Calculated properties

When a neutral Ta-on-Zr antisite (site 2 of 4) in Zr2Ta2AlC3 (space group P3m1) (48-atom cell) is calculated with DFT (PBEsol), the density of states within about 0.4 eV of the Fermi level is 0.321 states/eV per atom.